Calculated properties

Compound  Case  Method  Remark  Phonon-scattering resonance frequency f_res [THz]
4H-CSi  Mg substituting for C, 4H polytype, Mg displaced from the quasi-cubic C site into a vacancy-interstitial-like configuration, q = +4  PBEsol (partly with r2SCAN force constants) + T-matrix  not checked against measurements; the defect's scattering is probably a little low; a weak resonance can come from the cell's size; from a small supercell, whose images affect the defect strongly; rough, as an atom is too loosely held to be harmonic  0.38